DFT results

Formula; Case; Theory; Remark; Total electron impact ionisation cross-section at 10 eV [Å²]; Total electron impact ionisation cross-section at 12 eV [Å²]; Total electron impact ionisation cross-section at 15 eV [Å²]; Total electron impact ionisation cross-section at 20 eV [Å²]; Total electron impact ionisation cross-section at 30 eV [Å²]; Total electron impact ionisation cross-section at 50 eV [Å²]
gaseous SbBr3; name: antimony tribromide; binary-encounter-Bethe (BEB) theory on Hartree-Fock orbitals with an ωB97M-V threshold; not checked against measurements; 0.0102; 0.624; 3.26; 7.46; 12.3; 15.5
gaseous TeMe(SiH3); name: methyl(silyl)tellurium; binary-encounter-Bethe (BEB) theory on Hartree-Fock orbitals with an ωB97M-V threshold; not checked against measurements; 0.660; 1.66; 3.53; 6.60; 10.5; 12.7
gaseous BeBr; name: beryllium monobromide; binary-encounter-Bethe (BEB) theory on Hartree-Fock orbitals with an ωB97M-V threshold; not checked against measurements; 0.240; 0.616; 1.80; 3.50; 5.28; 6.29
gaseous AsMe2Ph; name: dimethyl(phenyl)arsine; binary-encounter-Bethe (BEB) theory on Hartree-Fock orbitals with an ωB97M-V threshold; not checked against measurements; 0.974; 2.32; 4.69; 9.52; 16.5; 22.0